Q: What does DFT (r2SCAN) give for hexagonal FeNiAs (P-62m, hexagonal) (two-up, one-down spin sequence)?
A: The DOS within ~0.2 eV of E_F is 0.491 states/eV per atom, the spin polarization ratio near the Fermi energy is -10.62 % and the maximum local spin moment is 2.922 μ_B.

Task: estimate the DFT (PBEsol) result for tetragonal MgPd4Ag4 (I4/mmm, tetragonal) (+1.5% (110) biaxial strain).
Answer: DOS within ~0.2 eV of E_F 0.347 states/eV per atom, energy relative to the unstrained structure 2.416 meV atom⁻¹ and mean in-plane stress (negative in compression) 1.573 GPa

Q: What does DFT (PBEsol) give for Nb2Mo2CN3 (P3m1) (+2.4% uniaxial strain along [0001])?
A: The DOS within ~0.2 eV of E_F is 0.358 states/eV per atom, the energy relative to the unstrained structure is 10.89 meV atom⁻¹ and the uniaxial tensile stress (negative in compression) is 14.38 GPa.

Q: What does DFT (r2SCAN) give for tetragonal ZrNb9 (P4/mmm, tetragonal)?
A: The DOS within ~0.2 eV of E_F is 1.501 states/eV per atom.